{"formula": "m-HfO2(001) between two TaN(001) contacts", "case": "O atom (bonded to 3 Hf at 1.96 to 2.22 Å; 3.6 Å into the monoclinic HfO2(001) from the electrode's outer plane) in a stack", "xc": "LAK ΔSCF on r2SCAN geometries", "remark": "atoms' shifts narrowly missed their lab check; one small model of the interface; the stack has a lower, rebuilt form; the oxide's binding energies are probably too high", "O 1s core-level binding energy referenced to E_F and calibrated against one experimental peak [eV]": 532.03}
{"formula": "amorphous In-Ga-Zn oxide (In:Ga:Zn = 4:2:3)", "case": "O atom (bonded to 1 In, 2 Ga and 1 Zn; to 1 In and 2 Ga without the defect; 3.68 Å from the defect) at interstitial H (charge -1; as a hydroxyl; nearest metals Ga at 2.4 Å, Zn at 2.6 Å, Zn at 2.8 Å, In at 2.9 Å and Ga at 3.0 Å)", "xc": "LAK on r2SCAN geometries", "remark": "such values missed their lab check; a learned potential made the glass; metals trap two of the electrons, and in HSE06 such forms are almost never as stable as charge +1", "¹⁷O quadrupole coupling constant (C_Q) [MHz]": 2.40}
{"formula": "In-Ga-O in the amorphous phase (In:Ga at. ratio 3:1)", "case": "O atom (bonded to 1 In and 2 Ga; 2.99 Å from the defect) at an O vacancy (charge 0; the missing O was bonded to 4 In; nearest metals In at 1.8 Å, In at 2.2 Å, In at 2.3 Å, In at 2.4 Å and Ga at 3.6 Å)", "xc": "r²SCAN", "remark": "not checked against measurements; a learned potential made the glass; with the core hole its sign may differ", "ΔE_B(O 1s, initial state) with respect to the pristine-film O average [eV]": 0.23, "ΔE_B(O 1s, initial state) with respect to the same site in the defect-free cell [eV]": 0.10}
{"formula": "Au adatom on free-standing 1L 1H-MoS2 with one V_Mo point defect", "xc": "RPBE on r2SCAN+rVV10 geometries", "remark": "the same calculation in r2SCAN+rVV10 missed its lab check", "binding strength at the deepest site, measured from the isolated atom (positive if bound) [eV]": 2.41, "E_TS (through-sheet penetration, free atom = 0) [eV]": -2.35, "relative energy of the deepest site (zero: adatom on pristine sheet) [eV]": -2.08, "relative energy of the pass-through transition state (zero: adatom on pristine sheet) [eV]": -2.02}
{"formula": "IrAl", "sg": "Pm-3m", "case": "S migration by the interstitial mechanism, under 1 bar of S2, as if the solution stayed dilute and no compound formed", "xc": "r2SCAN+rVV10 + harmonic transition-state theory on rescaled r2SCAN geometries and vibrations", "remark": "not checked against measurements; the real crystal is probably full of vacancies, unlike this ideal one; the small cell strains the interstitial, raising its energy; the small cell strains the saddle, raising its energy", "log10 permeability in atoms/(m·s) at 100 °C": -77.2, "log10 permeability in atoms/(m·s) at 400 °C": -35.1, "log10 permeability in atoms/(m·s) at 800 °C": -15.5}
{"formula": "amorphous In-Ga-Zn-O (In:Ga:Zn = 1:2:1)", "case": "In atom (bonded to 5 O; 3.55 Å from the defect) at an O vacancy holding one H (charge -1; as H on metal; the missing O was bonded to 1 In, 2 Ga and 1 Zn; nearest metals Ga at 1.8 Å, In at 2.0 Å, In at 2.2 Å, Zn at 2.5 Å and In at 3.2 Å)", "xc": "r²SCAN", "remark": "not checked against measurements; a learned potential made the glass; the structure isn't a minimum in HSE06; metals trap two of the electrons, and in HSE06 such forms are almost never as stable as charge +1; without the cell's charged background, about 0.2 eV higher per unit of positive charge; with the core hole its sign may differ", "ΔE_B(In 1s, initial state) with respect to the pristine-film In average [eV]": -0.03, "ΔE_B(In 1s, initial state) with respect to the same site in the defect-free cell [eV]": 0.03}
{"formula": "isolated neutral S–Au atom pair", "case": "lowest electronic state found, unrestricted calculation", "xc": "scalar-relativistic r2SCAN", "net number of unpaired electrons at 0.7 Å": 1, "net number of unpaired electrons at 0.8 Å": 1, "net number of unpaired electrons at 0.9 Å": 1, "net number of unpaired electrons at 1 Å": 1, "net number of unpaired electrons at 1.1 Å": 1, "net number of unpaired electrons at 1.2 Å": 1}
{"formula": "α-cristobalite SiO2 (101) with silanol number α_OH = 4.9 nm⁻² (single silanols)", "case": "Mo atom (in Cl3HMoS; bonded to 3 Cl and S, and to O of the surface) of the adsorbed product of the step O-MoCl4* + H2S → O-MoCl3(SH)* + HCl (earlier: MoCl5 binds at O-H and loses Cl as HCl), coverage 0.61 × 10¹⁴ cm⁻²", "xc": "r2SCAN ΔSCF on r2SCAN+rVV10 geometries", "remark": "its lab check passed, but had no case like this; its calibration, in a metal, may not carry over; the product may have lower forms; less sure, as electrons probably drifted into a level that the hole pulls down; about the mean of a spin-split line; functionals disagree widely; less sure for a transition metal in a compound", "Mo 3d5/2 core-level binding energy (CLBE, from the surface's pre-adsorption vacuum level, aligned to one measured peak) [eV]": 238.17}
{"formula": "low-density a-InGaZnO4 (ρ = 4.75 g/cm³)", "case": "O atom (bonded to 2 Ga and 1 Zn; 3.91 Å from the defect) at interstitial H (charge -1; as a hydroxyl; nearest metals Ga at 2.4 Å, Ga at 2.5 Å, Zn at 2.5 Å, Zn at 3.2 Å and In at 3.4 Å)", "xc": "HSE06 on r2SCAN geometries", "remark": "such values missed their lab check; a learned potential made the glass; metals trap two of the electrons, and in HSE06 such forms are almost never as stable as charge +1; includes a lasting rearrangement of the glass", "¹⁷O quadrupole coupling constant (C_Q) [MHz]": 4.03}
{"formula": "C2H4 adspecies on the Si termination of C54 TiSi2(111)", "xc": "rev-vdW-DF2", "remark": "this method missed its lab check", "adsorption energy, with more negative values meaning stronger binding [eV]": -0.85, "ΔE_f [CH4(g)/H2(g) reference] [eV]": 1.50}
{"formula": "O_3≡Si• defect near the interface of SiO2 on the polar faces of 4H-SiC", "case": "4.6 Å into the amorphous SiO2 from interface 1, the Si face, (0001), of 4H-SiC against SiO2, total charge 0, reaction: Si• + H2O → Si-OH + H", "xc": "r2SCAN+rVV10", "remark": "one path at one site in one model; not checked against measurements", "initial-state energy relative to the isolated neutral dangling bond and gas-phase H2O [eV]": -0.45, "relative energy of the final state (zero: separated neutral dangling bond and H2O gas molecule) [eV]": -0.94}
{"formula": "Si2N2O", "sg": "Cmc21", "case": "F on O's site next to a vacancy of N, charge +1, spin 1/2, about C1 symmetry, nucleus: Si with 1 O at 1.61 Å and 2 N at 1.70 to 1.73 Å, with the most spin", "xc": "PBEsol on HSE06 geometries", "remark": "this charge is never the stable one", "integrated spin magnetization in the atom's Voronoi volume [electrons]": 0.229}